Formula; Space group; Method; Result
Sn3CuO4; Amm2; r²SCAN+rVV10; "crystal density 5.939 g/cc; mean nearest-neighbor separation 2.053 Å; lattice parameter a 3.914 Å; unit cell dimension b 7.257 Å; average Cu-site bond length (4 nearest neighbors) 1.939 Å"
Lu2Ac2Te5S; Cm; hybrid DFT (HSE06); "crystal density 7.444 g/cc; mean nearest-neighbor separation 2.998 Å; lattice parameter a 13.96 Å; unit cell dimension b 4.297 Å; lattice parameter c 10.97 Å; ∠(a, c) of the conventional cell 92.15 °"
V3Al; Cmmm; DFT (r2SCAN); "crystal density 5.446 g/cc; mean nearest-neighbor separation 2.567 Å; lattice parameter a 3.066 Å; unit cell dimension b 4.239 Å; lattice parameter c 8.435 Å; average Al-site bond length (8 nearest neighbors) 2.640 Å"
TiW2NbC4; Cmm2; DFT (r2SCAN); "crystal density 10.72 g/cc; mean nearest-neighbor separation 2.185 Å; lattice parameter a 5.625 Å; unit cell dimension b 5.931 Å; lattice parameter c 5.169 Å; average Ti-site bond length (6 nearest neighbors) 2.248 Å"